r²SCAN predicts that the (10-10) surface of Sc3Pt2Ag3 (P-62m) (18.8 Å film) has a theoretical band gap of 0.00 eV.
WC gives a (11-20)-oriented surface of YRh2PdGa4 (R-3m) (10.5 Å slab) a theoretical band gap of 0.00 eV.
r²SCAN predicts that a (110)-oriented surface of YHf2Rh3 (P4/mmm) (9.1 Å slab) has a theoretical band gap of 0.00 eV.
PBEsol gives a (110)-oriented surface of MnRhPtAl (F-43m) (6.4 Å slab) a theoretical band gap of 0.00 eV.
PBEsol predicts that a (110)-oriented surface of Mg4Ga2N (I4_1/amd) (7.5 Å slab) has a theoretical band gap of 0.00 eV.
HSE06 gives IrNiRhAl4 (Amm2) a theoretical band gap of 0.00 eV.
GW (G₀W₀@HSE06) predicts that LiSrP (Pnma) has a theoretical band gap of 2.30 eV.
r²SCAN predicts that a (100)-oriented surface of ZrTiZnGa (I-4m2) (6.2 Å slab) has a theoretical band gap of 0.00 eV.
HSE06 gives Pd3Sb2 (Ibam) a theoretical band gap of 0.00 eV.
DD-PBE0 predicts that InGa5Al2As8 (C2) has a theoretical band gap of 1.13 eV.
HSE03 gives La8Si7Ge (Cm) a theoretical band gap of 0.00 eV.
PBEsol predicts that the (101) surface of Co2PtNi2Al5 (P4/mmm) (11.1 Å film) has a theoretical band gap of 0.00 eV.
HSE12 predicts that Pb5SSe4 (Immm) has a theoretical band gap of 0.94 eV.
r²SCAN gives a (100)-oriented surface of VNi8 (I4/mmm) (11.1 Å slab) (remark: doubtful) a theoretical band gap of 0.00 eV.
LDA gives Ba3SrAu4Sn2 (C2) a theoretical band gap of 0.00 eV.
r²SCANh predicts that Bi2TaNbO8 (P2) has a theoretical band gap of 3.41 eV.
HSE06+D3 gives a 2D sheet of InGaSeTe (P6_3mc) (2-layer stack) a theoretical band gap of 1.79 eV.
HSE06 gives HfV2Ag2 (Cmcm) a theoretical band gap of 0.00 eV.
r²SCAN gives HfZrSbAs (P-6m2) a theoretical band gap of 0.00 eV.
optB88-vdW gives a (0001) film of Pt2In3 (about 11 Å thick) a theoretical band gap of 0.00 eV.
vdW-DF-cx predicts that a (100)-oriented surface of SrSeO3 (Pnma) (6.2 Å slab) has a theoretical band gap of 4.95 eV.
HSE06 gives the (110) surface of Y3Au2Ga (P4/mmm) (5.0 Å film) a theoretical band gap of 0.00 eV.
GW (G₀W₀@r²SCAN) predicts that the (110) surface of Pb2Ti3O8 (C2/m) (5.3 Å film) has a theoretical band gap of 5.34 eV.
HISS gives a (100)-oriented surface of Y2ScGe2 (P4/mbm) (10.9 Å slab) a theoretical band gap of 0.00 eV.
HSE06 predicts that a (11-20)-oriented surface of GaAl4P2As3 (R3m) (5.9 Å slab) has a theoretical band gap of 0.99 eV.
HISS+SOC gives CsBr3 (Pnma) a theoretical band gap of 3.72 eV.
HSE06 gives a (11-20)-oriented surface of Nb3V4Sn2 (P-3m1) (6.7 Å slab) a theoretical band gap of 0.00 eV.
r²SCAN gives a (010)-oriented surface of Hf5ZrRu6 (Cmmm) (6.8 Å slab) a theoretical band gap of 0.00 eV.
HSE06 predicts that ZnAlAsSe (R3m) has a theoretical band gap of 2.38 eV.
LDA gives a (100)-oriented surface of InSn3Bi (P2_1/m) (7.7 Å slab) a theoretical band gap of 0.00 eV.
PBEsol gives the (100) surface of CaRhCoP2 (I-4m2) (3.9 Å film) a theoretical band gap of 0.00 eV.
HSE06 predicts that a (100) film of Nb4SiBi2 (about 10 Å thick (on the ordered crystal's own axes), with Ti for the outermost Nb) has a theoretical band gap of 0.00 eV.